Compound; System; Functional; Remark; Result
hydrogenated amorphous silicon carbonitride (SiCN:H) with 39% H (modelled as Si36N22C28H54); reaction Si-H + H2O → Si-OH + H2 of one molecule with one Si-H bond, at one 1.49 Å bond picked as typical, with the attacked Si bonded to 1 H and 3 C, and the leaving H to 1 Si, before the molecule comes; r2SCAN+rVV10; the glass is a bond-switching model; "QTAIM charge of the attacked Si center 2.74 e; Bader charge on the leaving H atom -0.67 e"
OSG network (SiCOH) of composition Si27C18O45H54 with 1.5 silicon atoms per CH3 group; reaction Si-O + H2O → Si-OH + H-O of one molecule with one Si-O bond, local environment of one typical 1.61 Å bond before the molecule approaches: 4 O around the attacked Si, 2 Si around the departing O, with a 145° bond angle at the latter; r2SCAN+rVV10; the glass is a bond-switching model; "QTAIM charge of the attacked Si center 3.27 e; Bader charge on the leaving O atom -1.64 e"